First-principles data

Formula & Space group & System & Theory & Result \\
\hline
Mg2PdIn & P4/mmm & - & r²SCAN & resistivity times mean free path, ρλ (in the basal plane) 10.73 10⁻¹⁶ Ω m²; resistivity times mean free path, ρλ (along c) 9.702 10⁻¹⁶ Ω m² \\
Pt2LiB & P-3m1 & - & PBEsol & resistivity times mean free path, ρλ (in the basal plane) 13.75 10⁻¹⁶ Ω m²; resistivity times mean free path, ρλ (along c) 27.45 10⁻¹⁶ Ω m² \\
Hf2NbAl & P4/mmm & - & r²SCAN & resistivity times mean free path, ρλ (in the basal plane) 12.31 10⁻¹⁶ Ω m²; resistivity times mean free path, ρλ (along c) 7.699 10⁻¹⁶ Ω m² \\
Ti2VPt & P4/mmm & on the lattice of Hf2VPt & r²SCAN & resistivity times mean free path, ρλ (in the basal plane) 7.204 10⁻¹⁶ Ω m²; resistivity times mean free path, ρλ (along c) 15.43 10⁻¹⁶ Ω m² \\
ZrAl & P4/mmm & - & BEEF-vdW & resistivity times mean free path, ρλ (in the basal plane) 8.503 10⁻¹⁶ Ω m²; resistivity times mean free path, ρλ (along c) 13.41 10⁻¹⁶ Ω m² \\
Zr2N & P-3m1 & - & PBEsol & resistivity times mean free path, ρλ (in the basal plane) 9.867 10⁻¹⁶ Ω m²; resistivity times mean free path, ρλ (along c) 8.107 10⁻¹⁶ Ω m² \\
Mg2Y3Sn & P-3m1 & - & PBEsol & resistivity times mean free path, ρλ (in the basal plane) 31.59 10⁻¹⁶ Ω m²; resistivity times mean free path, ρλ (along c) 19.13 10⁻¹⁶ Ω m²; Poisson's ratio (Hill average) 0.276; longitudinal speed of sound in a polycrystal 4.433 km/s; transverse speed of sound in a polycrystal 2.467 km/s; elastic Debye temperature 276.9 K \\
TiInSeS & R3m & - & PBEsol & resistivity times mean free path, ρλ (in the basal plane) 13.94 10⁻¹⁶ Ω m²; resistivity times mean free path, ρλ (along c) 46.87 10⁻¹⁶ Ω m² \\